DFT results

With DD-RSH-CAM, we obtain for Cl on O's site in C9H7NO4Zn (C2/c) (site 8f at 0.06 0.1 0.57) (remark: further charges may be stable) a (+/0) defect level above the top of the valence band of 4.00 eV and a (+/0) defect level below the bottom of the conduction band of 2.39 eV.
Calculations on Nb at the Mo position (NbMo) in Y6MoO12 (R-3) with DD-RSH-CAM yield a (+/-) defect level above the top of the valence band of 1.75 eV and a (+/-) defect level below the bottom of the conduction band of 3.39 eV.
With r²SCAN with HSE06 band edges, we obtain for a Ga-on-As antisite defect (GaAs) in Ga2Al2As2O9 (Pbam) (remark: further charges may be stable) a (0/-) defect level above the top of the valence band of 3.23 eV, a (0/-) defect level below the bottom of the conduction band of 1.77 eV, a (-/2-) defect level above the top of the valence band of 4.14 eV and a (-/2-) defect level below the bottom of the conduction band of 0.86 eV.
Calculations on a Bi-site vacancy (VBi) in AgBiCr2O8 (I-4) with r²SCAN with HSE06 band edges (remark: further charges may be stable; By its imaginary polar vibration the perfect crystal would distort at 0 K, and these numbers are for the undistorted form) yield a (+/3-) defect level above the top of the valence band of 0.65 eV and a (+/3-) defect level below the bottom of the conduction band of 1.89 eV.
With DD-RSH-CAM, we obtain for N on O's site in BaNdGaO4 (P212121) (site 4a at 0.16 0.75 0.47) (remark: 4f levels left out) a (3+/2+) defect level above the top of the valence band of 1.72 eV, a (3+/2+) defect level below the bottom of the conduction band of 5.02 eV, a (0/-) defect level above the top of the valence band of 3.24 eV and a (0/-) defect level below the bottom of the conduction band of 3.51 eV.
With r²SCAN with HSE06 band edges, we obtain for Mo in an interstitial position (Mo_i) in trigonal YOF (remark: further charges may be stable) a (3+/2+) defect level above the top of the valence band of 2.22 eV, a (3+/2+) defect level below the bottom of the conduction band of 4.43 eV, a (2+/+) defect level above the top of the valence band of 4.01 eV, a (2+/+) defect level below the bottom of the conduction band of 2.63 eV, a (+/0) defect level above the top of the valence band of 5.44 eV and a (+/0) defect level below the bottom of the conduction band of 1.20 eV.
With DD-RSH-CAM, we obtain for a N-site vacancy (VN) in sodalite-type Mg4P6N12S a (3+/+) defect level above the top of the valence band of 1.48 eV, a (3+/+) defect level below the bottom of the conduction band of 6.08 eV, a (+/0) defect level above the top of the valence band of 3.97 eV, a (+/0) defect level below the bottom of the conduction band of 3.59 eV, a (0/-) defect level above the top of the valence band of 4.10 eV and a (0/-) defect level below the bottom of the conduction band of 3.46 eV.
Calculations on N at the O position (N_O) in NaVO2F2 (P21) (site 2a at 0.41 0.51 0.86) with r²SCAN with HSE06 band edges (remark: further charges may be stable) yield a (3+/2+) defect level above the top of the valence band of 1.78 eV, a (3+/2+) defect level below the bottom of the conduction band of 2.08 eV, a (2+/+) defect level above the top of the valence band of 2.37 eV and a (2+/+) defect level below the bottom of the conduction band of 1.49 eV.